Calculated properties

At the r2SCAN level, tetragonal Ni$_{2}$Ir$_{3}$Zn$_{3}$ (P4/mmm) shows a G-modulus of 101 GPa and a Young's modulus of 263 GPa.
According to r2SCAN, KTi6O4N4 (P21/m, No. 11) has a G-modulus of 59 GPa and a Young's modulus of 154 GPa.
According to r2SCAN, CsGaOF2 (Pbcm) has a G-modulus of 10 GPa and a Young's modulus of 26 GPa.
According to r2SCAN, tetragonal Be$_{2}$GeCN$_{4}$ (I$\bar{4}$) has a G-modulus of 203 GPa and a Young's modulus of 482 GPa.
At the r2SCAN level, hexagonal B$_{5}$O$_{3}$N$_{3}$ (P$\bar{6}$2m) shows a G-modulus of 70 GPa and a Young's modulus of 168 GPa.
According to r2SCAN, tetragonal AlTi$_{6}$O$_{3}$ (I4mm) has a G-modulus of 80 GPa and a Young's modulus of 206 GPa.
According to r2SCAN, hexagonal Li$_{2}$Ir (P6$_{3}$/mmc) has a G-modulus of 25 GPa and a Young's modulus of 69 GPa.
According to r²SCAN+U, orthorhombic Ba$_{2}$MoO$_{5}$ (Pna2$_{1}$) has a G-modulus of 38 GPa and a Young's modulus of 97 GPa.
At the r2SCAN level, triclinic KW$_{5}$ReAsTe$_{7}$ (P1) shows a G-modulus of 22 GPa and a Young's modulus of 56 GPa.
At the r2SCAN level, orthorhombic TmIrGa (Pnma) shows a G-modulus of 38 GPa and a Young's modulus of 104 GPa.
According to r²SCAN+rVV10, cubic Sr$_{2}$Pa$_{2}$O$_{7}$ (Fd$\bar{3}$m) has a G-modulus of 58 GPa and a Young's modulus of 148 GPa.
According to r2SCAN, orthorhombic TiPd$_{2}$ (Immm) has a G-modulus of 55 GPa and a Young's modulus of 150 GPa.
At the r2SCAN level, orthorhombic Co$_{2}$Ni$_{3}$Zn$_{2}$Ga$_{2}$Ge$_{2}$ (Immm) shows a G-modulus of 64 GPa and a Young's modulus of 167 GPa.
According to r2SCAN, Nb4PtZn2 (Cmmm) has a G-modulus of 96 GPa and a Young's modulus of 247 GPa.
According to r2SCAN, tetragonal ScHf$_{2}$TaCo$_{4}$Sb$_{4}$ (P$\bar{4}$2m) has a G-modulus of 90 GPa and a Young's modulus of 224 GPa.
At the r²SCAN+U level, triclinic Ca$_{4}$NiHf$_{3}$O$_{12}$ (P$\bar{1}$) shows a G-modulus of 98 GPa and a Young's modulus of 247 GPa.